DFT results

We ran rev-vdW-DF2 on CH₃CH₂C(O)CHCCHC* + O* → CH₃CHC(O)CHCCHC* + OH* on Ru(0001) (remark: this method missed its lab check; the barrier may be too low, as DFT didn't follow the whole path) and found that its activation energy relative to the separately adsorbed reactants is 1.25 eV.